DFT results

ensemble Monte Carlo (on r2SCAN's valleys corrected by HSE06) gives InSiS3 in P-31m, No. 162 a transient electron drift velocity averaged over the initial 50 nm at 100 kV/cm of 1.60 10⁷ cm/s and an electron drift velocity under an applied field of 100 kV/cm of 1.10 10⁷ cm/s.